Calculated properties

formula, system, method, remark, net s spin on the atom (in its PAW sphere) [electrons], net p spin on the atom (in its PAW sphere) [electrons], net d spin on the atom (in its PAW sphere) [electrons]
low-density amorphous InGaZnO4 (5.53 g/cm³), "In atom (neighbours O at 2.07, 2.12, 2.16, 2.51 and 2.55 Å; nearest metal In at 3.14 Å; 2.01 Å from the defect) with the most spin in its sphere at an O vacancy (charge +1; the missing O was bonded to 3 In; nearest metals In at 1.9 Å, In at 2.0 Å, In at 2.6 Å, Ga at 2.9 Å and In at 3.1 Å)", r2SCAN meta-GGA, a learned potential made the glass; this form is never the stable one in HSE06, 0.078, 0.065, 0.005